{"formula": "CoTe (20-21)", "sg": "P6_3/mmc", "xc": "r2SCAN", "surface energy per unit area [J/m2]": 0.56}
{"formula": "MgMn3Te6 (10-11)", "sg": "P-31c", "xc": "r2SCAN", "surface energy per unit area [J/m2]": 0.32}